DFT results

crystal & space group & case & theory & remark & result \\
\hline
the reaction AlCl2I* → AlClI* + Cl* on Al-terminated Al3Ti(110) & - & - & optB88-vdW//rev-vdW-DF2 & the same calculation in rev-vdW-DF2 missed its lab check & activation energy from the adsorbed reactant 0.22 eV; transition-state energy relative to the gas-phase reactant -1.96 eV \\
third transition state in the aqueous cleavage of the Si-O bond of Si(NH2)(OH)2-OSiH3 (a cluster model of silicon oxynitride) by HF & - & 3 further explicit waters, etchant at 1 mol/L, associative path; at this point: 3 H transfers & ωB97M-V/SMD//B3LYP-D4 & - & Si-O Wiberg bond order (bond to the leaving group) 0.50; partial charge on the central Si from IAO population analysis 1.84 e; IAO charge on the leaving O -0.98 e \\
non-crystalline In-Ga oxide of metal composition In:Ga = 3:1 & - & In atom (bonded to 6 O; 3.87 Å from the defect) at interstitial H (charge -1; as H on metal; nearest metals In at 1.8 Å, In at 1.9 Å, Ga at 3.1 Å, In at 3.2 Å and In at 3.4 Å) & HSE06 on r²SCAN geometries & such values missed their lab check, which had only other elements; a learned potential made the glass; usually not the lowest form at this charge; includes a lasting rearrangement of the glass & ¹¹⁵In C_Q -103 MHz \\
AbC AcB-stacked antiparallel bilayer HfSe2 & - & stacking notation starts at the bottom, capitals mark anions & optB86b-vdW & not checked against measurements; sensitive to the choice of valence shells & interlayer spacing d (between the facing atomic planes) 3.114 Å \\
amorphous Al2O3 with 7.2 OH per nm² & - & MoOF4 adsorbed on a full inhibitor layer of aniline (bound by aniline + OH* → C6H6N* + H2O; 4.5 per nm²), 1.11 nm² cell & r²SCAN+rVV10 & one patch of a glass that a learned potential made; the slab has a lower form & d_min(Mo_molecule–H_inhibitor) 2.90 Å; h(Mo) of the precursor above the uppermost heavy atom of the unperturbed layer 2.2 Å; Bader net charge of the adsorbate -0.27 e \\
the aqueous cleavage of the Si-F bond of Si(SiH3)3-F (a cluster model of silicon after a halogen's etch) by acid hydrolysis with H3O⁺ & - & 3 further explicit waters, etchant at 1 mol/L, direct path with no adduct & DLPNO-CCSD(T)/CBS//B3LYP-D4 plus ωB97M-V/SMD solvation & this method missed its lab check; the change with temperature is unreliable; a structure keeps a stray imaginary mode; rough, as its top isn't a saddle; probably too high, as the hydronium must stay beside the bond & log10 of the pseudo-first-order Eyring rate constant per bond in s⁻¹ at 80 °C and 1 mol/L etchant -3.1; log10 of the pseudo-first-order Eyring rate constant per bond in s⁻¹ at 160 °C and 1 mol/L etchant -1.8 \\
zincblende boron arsenide & - & substitutional P impurity at the B site, charge state +1, 1 unpaired electron, free-carrier scattering neglected, defect concentration 1 × 10²⁰ cm⁻³ & HSE06 (partly with r²SCAN force constants) + T-matrix and Boltzmann transport & the same calculation in r2SCAN missed its lab check on dopants that give free carriers; leaves out scattering by the defect's spin or reorientation; rough, as its electronic state depends on the k-points & phonon thermal conductivity degradation (T = 300 K) 93 %; increase in thermal resistivity at room temperature 7.6 m K/kW \\
Si4O5N2 with an amorphous structure & - & one H2O molecule, solute at rest in its lowest-energy site in one amorphous cell, centred 2.36 Å from the nearest atom of the solute-free host, minimum solute–host separation r(H–O) = 1.34 Å & r²SCAN+rVV10 & a learned potential made the glass; bonds of the glass change; for the intact gas, which may also react with the glass & net Bader charge on the molecule -0.05 e; internuclear distance of the longest bond in the molecule 1.068 Å; maximum host-atom displacement 0.97 Å; glass deformation energy E_def 1.93 eV \\
aqueous oxidation of the Si-H bond of Si(SiH3)(PH2)(OH)-H (a cluster model of silicon with phosphorus) by peracetic acid & - & 3 extra explicit H2O, [etchant] = 1 M, multistep oxidation pathway & ωB97M-V/SMD//B3LYP-D4 & this method missed its lab check & Gibbs energy of activation at 25 °C taken as the largest increase from the reactants or any preceding minimum 117.3 kJ/mol; log10 of the pseudo-first-order Eyring rate constant per bond in s⁻¹ at 25 °C and 1 mol/L etchant -7.8; log_10 of the per-bond second-order Eyring rate constant (M⁻¹ s⁻¹) at 25 °C in the dilute limit -7.8 \\
Ir65P35 as a non-crystalline solid & - & melt-quench model & GGA-PBEsol & a learned potential made the glass & gravimetric density 14.9 g/cm^3 \\
amorphous In-Ga-Zn oxide (In:Ga:Zn = 4:2:3) & - & O atom (bonded to 1 In, 1 Ga and 2 Zn at 1.91 to 2.25 Å), defect-free, quenched sample 6 & HSE06 on r²SCAN geometries & such values missed their lab check; a learned potential made the glass & electric quadrupole coupling constant C_Q of the O-17 nucleus -2.67 MHz \\
thermal ALD of Rh on Rh(111) from Rh(MeCp)(chd), then CH3CH2OH & - & doses: 10 Pa for 2 s then 100 Pa for 10 s, with 5 s purges, chd: 1,3-cyclohexadiene & a mean-field microkinetic model on rev-vdW-DF2 (worse than guessing on published processes) & this model missed its lab check; the model has no sink for the precursor's carbon, so any that stays limits growth; no growth of Rh, with solid C favoured; that may be false, as this functional puts deposition too far uphill & net areal density of Rh atoms added per cycle at 100 °C 0.00 atoms/nm²; net areal density of Rh atoms added per cycle at 200 °C 0.00 atoms/nm²; net areal density of Rh atoms added per cycle at 300 °C 0.00 atoms/nm²; net areal density of Rh atoms added per cycle at 400 °C 0.00 atoms/nm² \\
monoclinic hafnium dioxide & P21/c, No. 14 & complex formed by a substitutional C impurity at the O site and a substitutional In impurity at the Hf site, net charge +3, oxygen site of coordination number 3, defect symmetry C1 & RPBE at r²SCAN's lattice & the structure may be metastable in r2SCAN & average distance between the defect C atom and 3 neighboring O atoms 1.423 Å \\
alpha-quartz SiO2 & P3221 & Zr on Si's site next to interstitial O, charge -2, atom: Zr with 5 O at 1.96 to 2.04 Å, part of the defect & HSE06 ΔSCF on r²SCAN geometries & such values missed their lab check, which had only other elements & Zr 3d core-level binding energy shift relative to substitutional Zr on the Si site in charge state 0 -2.44 eV \\
bixbyite In2O3 & Ia-3 & Cu on In's site, charge +1, spin 3/2, on the In site with 6 O at a mean 2.18 Å, about C1 symmetry, nucleus: O with 1 Cu at 2.08 Å and 3 In at 2.16 to 2.22 Å, 2.08 Å from the atom with the most spin & HSE & the ground state is unsure & ¹⁷O isotropic hyperfine coupling constant -14.4 MHz; axial component of the ¹⁷O hyperfine tensor, (A∥ − A_iso)/2 -8.85 MHz; ¹⁷O quadrupole coupling constant -2.92 MHz; η_EFG 0.51; local spin population from Voronoi analysis 0.152 electrons; integrated s spin density inside the atomic PAW sphere 0.006 electrons \\
InGaZnO4 in a low-density amorphous state at 5.24 g/cm³ & - & H atom (neighbours Zn at 1.55 Å (which has 2 O); nearest O at 2.74 and 2.77 Å) at an O vacancy holding one H (charge 0; as H on metal; the missing O was bonded to 1 In, 1 Ga and 1 Zn; nearest metals Zn at 2.1 Å, Ga at 2.2 Å, In at 2.3 Å, Zn at 2.8 Å and In at 3.0 Å) & LAK on r²SCAN geometries & a learned potential made the glass; this form is never the stable one in HSE06 & local s spin magnetization inside the PAW sphere 0.017 electrons \\
sinoite (disilicon dinitride oxide) & - & substitutional Re impurity at the Si site & DD-RSH-CAM & - & minimum Re–O interatomic distance in charge state 0 1.81 Å; displacement of Re from the lattice site in charge state 0 0.25 Å; minimum Re–O interatomic distance in charge state -1 1.85 Å; displacement of Re from the lattice site in charge state -1 0.28 Å; minimum Re–O interatomic distance in charge state -2 1.68 Å; displacement of Re from the lattice site in charge state -2 0.77 Å \\
Sr:ZrO2 in the antipolar Pbca phase, 3.12 cation% Sr, with compensating V_O on 1.56% of O sites & - & film constrained in plane to the (001) net of the polar phase, biaxially strained by +1%, own lowest-energy orientation, alloy modeled by one Zr31SrO63 SQS & LDA & not checked against measurements & ΔE vs. polar Pca21 film -17.1 meV per formula unit \\
EtCp/Co(0001) & - & cell cross-section 1.33 nm^2 & rev-vdW-DF2 & not checked against measurements & average formation energy per adsorbate with respect to CH4 and H2 gases, 0.8 adsorbates/nm² 5.31 eV; average formation energy per adsorbate with respect to CH4 and H2 gases, 1.5 adsorbates/nm² 5.39 eV; average formation energy per adsorbate with respect to CH4 and H2 gases, 2.3 adsorbates/nm² 5.39 eV; average formation energy per adsorbate with respect to CH4 and H2 gases, 3.0 adsorbates/nm² 5.59 eV; average formation energy per adsorbate with respect to CH4 and H2 gases, 3.8 adsorbates/nm² 6.17 eV \\
In,Nb:HfO2, orthorhombic Pbcn, 12.5% In + 12.5% Nb on cation sites & - & fully relaxed, single Hf24In4Nb4O64 SQS & r²SCAN & not checked against measurements & minimum pseudocubic lattice parameter 4.891 Å; intermediate-length cell edge in the pseudocubic setting 5.215 Å; length of the longest pseudocubic cell edge 5.752 Å \\
bare Ru(0001) & - & ordered monolayer of the carboxylic acid C3H6O2 (R-COOH → RCOO* + ½ H2, R = ethyl), 3.97 molecules per nm², 1 per cell & rev-vdW-DF2 & this kind of calculation missed its lab check; such changes were mostly too negative & work function shift ΔΦ on coating -1.67 eV \\
gallium(III) phosphide & - & substitutional B impurity at the Ga site, charge state q = 0 & r²SCAN + T-matrix and Boltzmann transport & this method missed its lab check & n_defect for a 10% reduction in κ_L at room temperature 1.2e+19 cm^-3; n_defect for a 50% reduction in κ_L at room temperature 1.6e+20 cm^-3 \\
Cu (111), bare & - & reaction [C6H6N]* + Hf(MeCp)2Me(OMe) → Me* + [C6H6N]Hf(MeCp)2(OMe) (Hf(MeCp)2Me(OMe) = methoxo(methyl)bis(methylcyclopentadienyl)hafnium) at a full inhibitor layer of aniline (bound by aniline → C6H6N* + ½ H2; 5.4 per nm²), simulation cell cross-section 1.48 nm² & rev-vdW-DF2//r²SCAN+rVV10 & not checked against measurements; a surface atom is drawn up, over an unknown barrier; an inhibitor lifts off the surface, over an unknown barrier; from a constrained structure, not a true saddle; its electronic state is in doubt & ΔE_TS (vs. separated reactants) 2.05 eV; activation barrier from the adsorbed state 2.60 eV \\
gaseous RhCp(thf)⁺ & - & doublet, cation of: (cyclopentadienyl)(tetrahydrofuran)rhodium & ωB97X-D3(BJ) & - & net atomic charge of rhodium in the Hirshfeld scheme 0.45 e; Hirshfeld (stockholder) charge of coordinated cyclopentadienyl 0.24 e; Hirshfeld charge on the tetrahydrofuran ligand 0.31 e; Hirshfeld spin population ρ_spin(Rh) 0.73; Cp spin population (Hirshfeld) 0.24; Hirshfeld spin population on the tetrahydrofuran ligand 0.04 \\
SiH4 adsorbed on Ge(111), with one H on each top Ge atom & - & coverage 0.80 per nm², intact & r²SCAN+rVV10 & - & adsorption-induced deformation energy of the surface 0.01 eV; adsorbate deformation energy 0.00 eV; interaction energy of the deformed adsorbate and surface -0.14 eV; adsorption energy contribution from nonlocal vdW correlation -0.11 eV; change in zero-point vibrational energy on adsorption 0.03 eV; harmonic wavenumber of the highest-frequency adsorbate mode 2237 1/cm \\
porous organosilica glass (SiCOH) with Me/Si = 2/3 (simulation cell: Si27C18O45H54) & - & one N2 molecule, at the migration bottleneck of one glass model, centred 2.98 Å from the nearest atom before gas insertion, tightest contact 2.96 Å from guest N to host H & r²SCAN on r²SCAN+rVV10 geometries & not checked against measurements; the glass is a bond-switching model; what the saddle joins is unconfirmed; a lower path may be missing; the top is approximate, as no saddle converged & permeation barrier (highest point on the lowest-barrier path through the glass, relative to the free gas) -0.02 eV; migration barrier from the lowest-energy site to the highest saddle point on the most favorable path through the glass 0.03 eV \\
molybdenum disilicide & I4/mmm, No. 139 & freestanding NW (wire axis ∥ [001], D = 0.77 nm), periodic Mo9Si18 cell of 27 atoms, current parallel to the wire, at 300 K & RPBE on rescaled r²SCAN geometries & not checked against measurements & conductance in the ballistic limit 5.91 G₀; ballistic conductance per unit area 0.975 ×10¹⁵ S/m²; (G_bal/A)/(G_bal/A)_bulk 7.47; electrical conductivity normalized to the bulk value for the same constant relaxation time 5.29 \\
wurtzite ZnO doped with 8.33% Mg on the cation sites & - & stress-free, one Zn44Mg4O48 SQS, homogeneous ferroelectric reversal along the path through the layered-hexagonal nonpolar reference & r²SCAN & - & spontaneous polarization P_s (half the switched charge along c) 84.3 μC/cm2 \\
a Si vacancy near the interface of HfO2 on Si(001) & - & 8.5 Å into the Si from interface 1, the upper (001) face of Si against HfO2, at a site bonded to 4 Si & HSE & one site in one model; the defect moves or rebonds away from this site & total spin magnetisation in charge state -1 1 μ_B; shortest Si-Si distance across the vacancy in charge state -1 2.42 Å; Hirshfeld spin on the main spin-bearing atom, Si, q = -1 0.45 μ_B \\
bare, unpassivated (001) surface of the C54 polymorph of TiSi2 & - & surface Ti atom (bonded to 7 Si, and to N of the adsorbate; level with the adsorbate-free surface's top heavy atom) beside intact adsorbed N2O, surface coverage 0.64 nm⁻² & r²SCAN ΔSCF on r²SCAN+rVV10 geometries & its lab check passed, but had no case like this; the thin slab distorts; the surface is metastable, as it has a lower form; its calibration, in a metal, may not carry over; at best metastable, as a reacted form is lower & Ti 2p3/2 BE (vs. E_F, one-point calibration to experiment) 453.89 eV \\
F interstitial at the Σ9 (221)/[1-10] symmetric tilt GB in CsCl-type NiAl & - & most stable solute configuration, Γ = 1/0.74 atoms/nm² & r²SCAN & - & r_min(F–Al) measured from the solute 1.82 Å; r_min(F–Ni) measured from the solute 2.35 Å; Bader charge on the F solute atom -1.03 e; Voronoi volume V_V of solute F 11.7 Å^3 \\
fluorine–aluminum neutral-atom pair in isolation & - & lowest-lying state found, unrestricted orbitals & scalar-relativistic r²SCAN & spin-contaminated, so the true ground state's may differ & excess of α over β electrons at an interatomic distance of 0.1 Å 2 \\